| crystal | symmetry | system | method | remark | result |
|---|---|---|---|---|---|
| the gas-phase dissociative ionization e⁻ + TiH(vinyl)3 → TiH(vinyl)2⁺ + C2H3 + 2 e⁻ | - | - | PBE0-D3(BJ)//ωB97X-D3(BJ) | not checked against measurements | thermochemical reaction threshold ΔE(0 K) 9.55 eV |
| protonolysis reaction Sn(OH)3Cl(g) + H2O(g) → Sn(OH)4(g) + HCl(g) | - | - | ωB97M-V//ωB97X-D3(BJ) | this method missed its lab check on activation energies; the saddle lies below the separated products | enthalpy of activation at 298 K (singlet pathway, from separated reactants) 34.1 kJ mol⁻¹ |
| Si dangling bond (backed by three Si) with Sb in place of the Si near the interface of SiO2 on Si0.75Ge0.25(001) strained to Si | - | 0.8 Å into the Si0.75Ge0.25 from interface 2 | r2SCAN meta-GGA | one site in one model; not checked against measurements | passivation reaction energy (negative if exothermic) exchanging atoms with rhombohedral Sb and Si (Fermi level at mid-gap of Si0.75Ge0.25) -1.04 eV |
| 4H-SiC | P63mc, hexagonal | substitutional Mg impurity at the Si site paired with a substitutional Ge impurity at the Si site, on the hexagonal site of Si and the quasi-cubic site of Si, net spin 2 μB at charge 0 and 1 μB at charge -1 | HISS | the pair isn't bound at some charges; such values missed their lab check | ΔE_rel at q = 0, initial geometry q = -1 0.41 eV; Huang–Rhys factor S for relaxation in charge state 0 from the geometry of charge state -1 5.7; effective phonon energy ħΩ in charge state 0, along the 0/-1 configuration coordinate 64 meV; ΔE_rel at q = -1, initial geometry q = 0 0.46 eV; Huang–Rhys factor S for relaxation in charge state -1 from the geometry of charge state 0 6.0; effective phonon energy ħΩ in charge state -1, along the 0/-1 configuration coordinate 69 meV |
| rhombohedral Bi2Te3 | R-3m | Gd on Bi's site, with the pure elements as reservoirs | HSE06 hybrid DFT | the guest's 4f shell is frozen; not checked against measurements | formation energy for EF in the middle of the band gap -3.42 eV; preferred defect charge q with the electron chemical potential at mid-gap 0.00 e; charge-state 0 formation energy (EF at the VB maximum) -3.42 eV |
| amorphous oxide of Ga and Zn in the atomic ratio 5:1 | - | O atom (bonded to 3 Ga; 3.65 Å from the defect) at an O vacancy holding two H (charge +2; as one H on metal and a hydroxyl; the missing O was bonded to 3 Ga; nearest metals Ga at 1.6 Å, Ga at 2.6 Å, Ga at 3.0 Å, Ga at 3.3 Å and Ga at 3.3 Å) | LAK on r2SCAN geometries | such values missed their lab check; a learned potential made the glass | ¹⁷O QCC (C_Q) 4.81 MHz |
| HfF4(100) surface | - | reaction Hf(OiPr)* + F* + iPrOH(g) → Hf(OiPr)2* + HF(g) at a top Hf atom (originally bonded to 6 F), 1.52 nm² cell | rev-vdW-DF2//r2SCAN+rVV10 | not checked against measurements; a state may be metastable | reaction energy for uptake of the ligand 0.13 eV |
| monoclinic ZrO2 | P21/c | La on Zr's site next to interstitial H, charge -1, spin 1/2, about C1 symmetry, nucleus: Zr with 7 O at 2.04 to 2.26 Å, 3.34 Å from the atom with the most spin | DD-PBE0 on HSE06 geometries | not checked against measurements; this charge is never the stable one | CQ(⁹¹Zr) -26.1 MHz |
| N on O's site in amorphous Ga-Zn oxide (Ga:Zn = 1:1) | - | Fermi level at the conduction band minimum, against ½N2 and ½O2 | HSE06 hybrid DFT | a learned potential made the glass; not checked against measurements, and a related check on crystals missed | formation energy spread (1σ) over sites at charge +1 0.41 eV; formation energy spread (1σ) over sites at charge -1 0.29 eV |
| NiCp(NO) adsorbed on Ni-terminated δ-Ni2Si(100) (axes b < a < c) precovered with 15.3 Si per nm² | - | 1.05 nm² cell | rev-vdW-DF2 | - | Bader net charge Q_ads -2.11 e; work-function difference between the surface with and without the adsorbate -0.40 eV; highest harmonic wavenumber of the adsorbate 3156 cm-1 |
| HfO2 | Pca21 | F on O's site next to Ti on Hf's site, charge -1, spin 1, on the O site with 3 Hf at a mean 2.10 Å, about C1 symmetry, nucleus: Hf with 7 O at 2.06 to 2.23 Å, 3.32 Å from the atom with the most spin | HSE06 hybrid DFT | hardly checked against measurements for such a metal; the electron may be partly the host's own; the isotropic part lacks core polarization | isotropic hyperfine coupling constant of ¹⁷⁷Hf 3.46 MHz; ¹⁷⁷Hf anisotropic hyperfine parameter b (A∥ = a + 2b) -0.13 MHz |
| interstitial H near the interface of SiO2 on GaN(1-100) | - | 2.1 Å into the amorphous SiO2 from interface 1, bonded to 1 O at charge +1, bonded to 1 Ga at charge -1, Fermi level at the VBM of GaN, against H2 molecules | r2SCAN meta-GGA | one site in one model; not checked against measurements | E_f (q = +1) -1.74 eV |
| amorphous oxide of In and Ga in the atomic ratio 1:1 | - | In atom (neighbours O at 2.09, 2.11, 2.11 and 2.14 Å; H at 1.99 Å; nearest metal In at 3.14 Å; 1.99 Å from the defect) at an O vacancy holding one H (charge 0; as H on metal; the missing O was bonded to 1 In and 2 Ga; nearest metals In at 2.1 Å, Ga at 2.1 Å, Ga at 2.2 Å, Ga at 3.1 Å and In at 3.4 Å) | HSE06 on r2SCAN geometries | a learned potential made the glass; this form is never the stable one in HSE06 | s contribution to the local spin moment in the PAW sphere 0.003 electrons; np↑ − np↓ within the atomic PAW sphere 0.004 electrons; nd↑ − nd↓ in the atom's PAW sphere 0.002 electrons |
| β-Si3N4(0001) with surface densities of 6.0 nm⁻² for NH2 and 6.0 nm⁻² for NH | - | band of the antisymmetric Si-Cl stretch of Cl bonded to Si (one mode per cell) at the reacting site after the step N-H* + SiHCl3 → N-SiHCl2* + HCl, 1.5 nm² cell | rev-vdW-DF2 | not checked against measurements; the product may have lower forms; less sure, as it couples to atoms that were held | IR intensity per cell with the field normal to the surface 22 km/mol |
| Cu at the Σ3 (112)[1-10] symmetric tilt grain boundary (coherent twin) in bcc W | - | substituting for W, 8.13 solute atoms per nm² | r2SCAN meta-GGA | - | minimum Cu-W distance 2.58 angstrom; minimum Cu–Cu separation 2.74 angstrom; Bader partial charge on the Cu solute -0.22 e; segregation-induced normal expansion of the grain boundary, relative to the undecorated boundary -0.22 angstrom |
| clean Ta(110) | - | C atom (in CH3Al; bonded to 3 H and Al) of the adsorbed product of the step AlMe2* → AlMe* + Me* (earlier: AlMe3 monomer dissociates at its bond to Me), coverage 0.81 per nm² | r2SCAN ΔSCF on r2SCAN+rVV10 geometries | not checked against measurements; the product may have lower forms; a charge-transfer final state, so the main line may lie higher | ΔBE(C 1s) vs. C bonded to 3 H and Al in AlMe3(g) (adsorbate-free surface work function added) -1.14 eV; final-state (screening) part of the C 1s shift (relative to C bonded to 3 H and Al in gaseous AlMe3, after adding the adsorbate-free surface's work function) -2.10 eV |
| N on O's site with added H near the interface of amorphous Al2O3 on amorphous InGa3Zn2O8 | - | 0.2 Å into the amorphous InGa3Zn2O8 from interface 1 | HSE06 hybrid DFT | one site in one model | total spin magnetization in charge state 0 0.00 μ_B |
| single Pd adatom at an A step (with a square microfacet) of Co(0001) | - | - | transition-state theory on RPBE | the same calculation in r2SCAN+rVV10 missed its lab check on barriers | Γ_hop per path on the terrace at 25 °C 2e+10 s⁻¹; Γ_hop per path on the terrace at 100 °C 4.8e+10 s⁻¹ |
| Si2CN4 | Aea2 | interstitial Ti | r2SCAN meta-GGA | - | Bader charge of the Ti atom in charge state -3 1.82 e |
| TiN | Fm-3m | Sc migration by the vacancy mechanism, on Ti's site, paired with a vacancy of Ti | r2SCAN meta-GGA | not checked against measurements; activation energies built on it missed their lab check | Em (3D) 3.93 eV; energy of the highest solute–vacancy exchange transition state above the lowest-energy solute–vacancy pair 3.93 eV |
| NiAl | Pm-3m, cubic | Ca diffusion by exchange with a vacancy, starting from Ca on Ni's site and a vacancy of Ni, whose lowest pair has Ca moved to Al's site | r2SCAN meta-GGA | - | magnetic moment of Ca in the lowest-energy state 0 μ_B; relaxation volume in the lowest-energy state 15.3 Å3; shortest Ca-Ni distance in the lowest-energy state 2.58 angstrom; shortest Ca-Al distance in the lowest-energy state 2.80 angstrom |
| Ru | P63/mmc, hexagonal | ordered substitutional alloy with V occupying 1/16 of the Ru sites, neutral Ru15V cell of symmetry P-6m2, in tension along [0001], other stresses relaxed | r2SCAN meta-GGA | - | true stress at 10.5% elongation 42.0 GPa; true stress at 11.1% elongation 41.9 GPa; true stress at 12.5% elongation 41.2 GPa; true stress at 15% elongation 38.1 GPa |
| substitutional hydrogen on an oxygen site, H_O, in amorphous aluminum tin zinc oxide (Al:Sn:Zn = 1:2:4) | - | mean over sites | r2SCAN meta-GGA | a learned potential made the glass; not checked against measurements | reaction energy per H for filling the vacancy from H2 gas (negative = favorable), charge state 0 when empty and +1 when filled, Fermi level at the CBM -0.52 eV; reaction energy per H for filling the vacancy from H2 gas (negative = favorable), charge state +2 when empty and +1 when filled, Fermi level at the CBM -0.43 eV |
| gas-phase protolysis TaHCp2Cl2 + HCl → TaCp2Cl3 + H2 | - | - | ωB97X-D3(BJ) | - | Ta–H bond distance (reacting bond, first reactant) 1.72 angstrom; Mayer bond order of the first reactant's reacting tantalum–hydrogen bond 0.82; Ta partial charge in the first reactant (Hirshfeld scheme) 0.43 e; R_H–Cl (reacting bond in reactant 2) 1.28 angstrom; MBO of the reacting H–Cl bond in reactant 2 0.99 |
| TiC | Fm-3m, cubic | Hf dissolved, rich limits set by the pure elements or spontaneous vacancies, ignoring other compounds | RPBE on r2SCAN geometries | the same calculation in r2SCAN missed its lab check; this route is in doubt | equilibrium activation energy Q for diffusion via Ti vacancies in the Ti-rich limit, measured from its lowest-energy site 9.76 eV; activation energy for Ti-vacancy-mediated diffusion at equilibrium under C-rich conditions, referenced to the most stable site 9.26 eV |
| AlN | - | substitutional Zr impurity at the Al site paired with a substitutional Hf impurity at the Al site, charge 0, spin 1, about Cs symmetry, nucleus: Zr with 5 N at 2.09 to 2.79 Å, part of the defect and with the most spin | HSE06 hybrid DFT | hardly checked against measurements for such a metal; the ground state is unsure; much of the isotropic part may be the PAW potential's error; the isotropic part is numerically unsure by about 3 MHz; the orbital term is left out, and may be large; the isotropic part lacks core polarization | smallest-magnitude principal value of the ⁹¹Zr hyperfine tensor -5.20 MHz; ⁹¹Zr principal hyperfine coupling constant of intermediate magnitude 18.1 MHz; largest-magnitude principal value of the ⁹¹Zr hyperfine tensor 18.9 MHz |
| Bi in fcc Cu at the Σ = 11 symmetric tilt boundary, GB plane (332), rotation axis [1-10] | - | one solute atom per 1.20 nm² | GGA-PBEsol | only its sign in r2SCAN was checked against measurements | Rice-Wang strengthening energy per solute atom (positive = strengthening, negative = embrittling), solute in its most stable site on either fracture surface -1.88 eV |
| TiSi2 | Cmcm, orthorhombic | Co diffusion by exchange with a vacancy, on Ti's site, paired with a vacancy of Ti, axes a < c < b | RPBE on r2SCAN geometries | not checked against measurements | solute–vacancy binding energy (positive = attractive) 0.18 eV |
| aqueous oxidation of the Si-B bond of SiH2(OH)-BH3⁻ (a cluster model of boron-doped silicon) by H2O2 with HF | - | 3 further explicit waters, etchant at 1 mol/L, its parts already together, one-step oxidation | LC-ωPBE-D3(BJ)/SMD//B3LYP-D4 | this method missed its lab check; the change with temperature is unreliable; another of the molecules may react from a side branch more easily; B3LYP-D4 and ωB97M-V disagree, so the saddle may be misplaced | log10(k_Eyring/s⁻¹) per bond at 80 °C with 1 mol/L pre-associated etchant -12.3 |
| scission of the Hf–O linkage in Hf(OH)3–OAl(OH)2(H2O) (cluster representing doped or mixed HfO2) by the OH⁻ anion in water | - | 3 further explicit waters, etchant at 1 mol/L, hydrolysis | ωB97M-V/SMD//B3LYP-D4 | this method missed its lab check; the change with temperature is unreliable; the metal has fewer neighbors than in many solids, so may react far more easily than its film; the metal may hold too few waters; ωB97M-V's barriers on metals are below measured ones; forms with a further bridge, which can be much lower, were left out | log10(k_Eyring/s⁻¹) per bond at 80 °C with 1 mol/L etchant 6.3 |
| CF3CHO on the (100) surface of rhodium | - | - | detailed balance with unit sticking on r2SCAN+rVV10//rev-vdW-DF2 | the same calculation in rev-vdW-DF2 missed its lab check on binding energies | log10 of the desorption rate constant in s⁻¹ at 200 °C -2.1; log10 of the desorption rate constant in s⁻¹ at 300 °C 1.4; log10 of the desorption rate constant in s⁻¹ at 400 °C 3.8 |
| bulk Y2O3 | Ia-3 | etch reaction 1/2 Y2O3(s) + 3 HCl(g) + CH3CN(g) → YCl3(CH3CN)(g) + 1.5 H2O(g) | ωB97M-V//r2SCAN+rVV10 | only r2SCAN+rVV10 has a lab check's verdict | overall energy of reaction per atom etched -0.04 eV |